Crystal; Symmetry; Method; TCR at room temperature [% per K]; Volume resistivity at 77 K [μΩ cm]; Resistivity of a 8 nm nanowire along the most favorable of the three axes at room temperature [μΩ cm]; Current-weighted carrier mean free path ℓ (300 K) [nm]; Drude lifetime τ_D at room temperature [fs]; Electronic thermal conductivity from the Wiedemann–Franz law at room temperature [W/mK]
CuGa3Y2; P3m1; DFT (r2SCAN); 0.36; 5.3; 52; 15; 24; 23